DFT results

| Compound | Functional | Remark | Result |
|---|---|---|---|
| VP4 on 3C-SiC(110) | r2SCAN with HSE06 band edges | this method failed its lab check | n-type SBH -0.04 eV; p-type SBH 2.26 eV |
| Ni2In3(0001) [P-3m1]/Co2MnSi(111) [Fm-3m] junction | r2SCAN+rVV10 | - | work of separation per unit area 3.26 J/m^2; smallest cross-interface atomic separation 2.38 Å; interfacial contact potential 0.43 eV |
| WSe2(0001) [P63/mmc]/HfS2(0001) [P-3m1] junction | r2SCAN+rVV10 | - | work of separation per unit area 0.30 J/m^2; smallest cross-interface atomic separation 3.49 Å; interface dipole -0.22 eV |
| Cd0.0625Mg0.9375Se0.5Te0.5/Hg0.3125Zn0.6875S0.0625Te0.9375 on GaSb(001) | HSE06 with spin–orbit coupling | - | ΔE_c (Hg0.3125Zn0.6875S0.0625Te0.9375 relative to Cd0.0625Mg0.9375Se0.5Te0.5) -0.641 eV; ΔE_v (Cd0.0625Mg0.9375Se0.5Te0.5 relative to Hg0.3125Zn0.6875S0.0625Te0.9375) -1.060 eV; computed band gap E_g of Cd0.0625Mg0.9375Se0.5Te0.5 2.751 eV; computed band gap E_g of Hg0.3125Zn0.6875S0.0625Te0.9375 1.050 eV |
| RbAu(110) [Pm-3m]/LaBO3(011) [Pnma] | r2SCAN+rVV10 with HSE06 band edges | - | ΔE_v (RbAu relative to LaBO3) 3.48 eV; ΔE_c (RbAu relative to LaBO3) -3.07 eV |
| Na(110) coating on BaF2(111) | r2SCAN+rVV10 | this method failed a lab check: a work of adhesion's change between two substrates | interface separation energy 0.26 J/m^2; effective work of adhesion min(W_sep, 2γ_metal) 0.26 J/m^2; angle of contact 90 degrees |
| Mo(110) coating on polar orthorhombic hafnia-type ZrO2(210) | r2SCAN+rVV10 | - | film–substrate separation 1.89 Å |
| SiGe(110) contacted by NiB | DFT-r2SCAN | - | interfacial energy 0.62 J/m^2 |